- WV3Se8, neutral v_Se center (site 3 of 4) in a sheet, 36-atom supercell: HSE06 density of states within about 0.4 eV of the Fermi level 0.064 states/eV per atom, spin polarisation near the Fermi level -61.85 %, net spin moment of the cell 9 μB, largest spin moment on one atom 1.279 μB
- W2RhAl5 (P4/mmm, No. 123), neutral V_Al center (next to 8 Al and 4 W), 32-atom supercell: r²SCAN density of states within about 0.4 eV of the Fermi level 0.650 states/eV per atom
- W3MoCu2Al10 (P4/mmm): r2SCAN+D3(BJ)-ATM+SOC density of states within about 0.4 eV of the Fermi level 0.126 states/eV per atom
- Ti3CoPd2 (P4/mmm, No. 123), neutral V_Pd center, 24-atom supercell: PBEsol density of states within about 0.4 eV of the Fermi level 1.267 states/eV per atom, spin polarisation near the Fermi level 3.06 %, largest spin moment on one atom 0.341 μB